{"compound": "monoclinic RaIrPtSe4O2", "space_group": "#5", "method": "r²SCAN", "average distance from O to its 2 nearest neighbors [Å]": 2.024, "average distance from Se to its 2 nearest neighbors [Å]": 2.469}